Computed values

Task: estimate the r²SCAN ΔSCF result for Hf on Al's site next to interstitial O in α-Al2O3 (space group R-3c) (charge -1, atom: O with 2 Al at 1.79 to 1.83 Å, 1 Hf at 1.99 Å and 2 O at 2.16 to 2.21 Å, 2.0 Å from the defect) (remark: such values missed their lab check).
Answer: core-level O 1s binding-energy shift (relative to the perfect crystal) -1.98 eV, initial-state part of the O 1s shift (relative to the perfect crystal) -1.77 eV and final-state (screening) part of the O 1s shift (relative to the perfect crystal) -0.21 eV

Task: estimate the HSE06 ΔSCF on r²SCAN geometries result for an O atom (of a hydroxyl; neighbours Ga at 1.97 Å (which has 5 O), In at 2.13 Å (4 O), In at 2.60 Å (6 O); H at 0.988 Å; 0.99 Å from the defect) at interstitial H (charge +1; as a hydroxyl; nearest metals Ga at 2.5 Å, In at 2.6 Å, In at 2.9 Å, In at 3.0 Å and In at 3.1 Å) in amorphous In-Ga-O with In:Ga = 3:1 (remark: a learned potential made the glass; without the cell's charged background, about 0.2 eV higher per unit of positive charge).
Answer: core-level O 1s binding-energy shift (relative to its element's mean in the defect-free film) 2.02 eV

Task: estimate the HSE06 ΔSCF result for an O atom (bonded to 2 Al at 1.69 to 1.70 Å with an angle of 137°; 3.1 Å from the defect's centre; 1.4 Å into the amorphous Al2O3 from the interface) at an O vacancy (charge 0; 1.0 Å into the amorphous Al2O3 from the interface) in a stack of Al2O3-covered, arsenic-terminated In0.5Ga0.5As(001) (remark: atoms' shifts narrowly missed their lab check; one small model of the interface; the alloy is an ordered stand-in; includes a wider rearrangement of the stack).
Answer: core-level O 1s binding-energy shift (relative to the same atom without the defect) -1.88 eV

Task: estimate the r²SCAN ΔSCF result for an O atom (of a hydroxyl; neighbours In at 2.22 Å (which has 6 O), In at 2.24 Å (7 O), In at 2.35 Å (6 O); H at 0.984 Å; 0.98 Å from the defect) at interstitial H (charge +1; as a hydroxyl; nearest metals Ga at 2.4 Å, In at 2.6 Å, In at 2.7 Å, In at 2.9 Å and Ga at 3.1 Å) in amorphous In-Ga-O with In:Ga = 1:2 (remark: a learned potential made the glass; without the cell's charged background, about 0.2 eV higher per unit of positive charge).
Answer: core-level O 1s binding-energy shift (relative to its element's mean in the defect-free film) 0.94 eV